DFT results

When W3VSe4Te4 (Pmm2) is calculated with r2SCAN+rVV10 (remark: without LO-TO splitting), the highest zone-center phonon frequency is 316 cm⁻¹.
When HfPtSSe3 (P3m1) (+4.5% biaxial strain in the (0001) plane, other dimensions held) is calculated with HSE06+D3, the calculated smallest direct gap is 1.497 eV, the energy relative to the unstrained cell is 48.11 meV/atom and the mean in-plane stress, positive in tension is 6.930 GPa.